* a-HfO2 with a surface OH coverage of 6.7 per nm², reaction Hf(NMe2)4 → HfC8H24N4(H)* (in which the surface's O-H bond parts, with what it took from the surface in brackets; Hf(NMe2)4 = tetrakis(dimethylamido)hafnium) at a full inhibitor layer of dichlorodimethylsilane (bound by SiMe2Cl2 + H* → SiC2H6Cl* + HCl; 3.3 per nm²), less one molecule per cell,, 1.19 nm² surface unit cell, gas-phase pressure of 10 Pa: transition-state theory on rev-vdW-DF2//r2SCAN+rVV10 (remark: not checked against measurements; one patch of a glass that a learned potential made; with estimated vibrations) log10 of the first-order rate constant for reaction of the adsorbed species, in s⁻¹, at 250 °C 1.9
* pristine (100) surface of TiN, TiI4 adsorbed on a full inhibitor layer of aniline (bound by aniline → C6H6N* + ½ H2; 4.5 per nm²), less one molecule per cell,, supercell area of 1.78 nm²: transition-state theory on rev-vdW-DF2//r2SCAN+rVV10 (remark: not checked against measurements; its electronic state is in doubt; with estimated vibrations) log10 of the rate constant for non-dissociative desorption in s⁻¹ at 250 °C 13.0
* amorphous SiO2 with 4.1 OH per nm², reaction O-[C3H9Si]* + Co(iPr-amd)2 → O-Co(iPr-amd)* + [C3H9Si]iPr-amd (Co(iPr-amd)2 = bis(N,N'-diisopropylacetamidinato)cobalt) at a full inhibitor layer of (dimethylamino)trimethylsilane (bound by SiMe3(NMe2) + H* → SiC3H9* + C2H7N; 2.8 per nm²), less one molecule per cell,, 1.45 nm² cell: rev-vdW-DF2//r2SCAN+rVV10 (remark: not checked against measurements; one patch of a glass that a learned potential made; the slab has a lower form) ΔEr for forming the adsorbed products from the non-interacting reactants 2.09 eV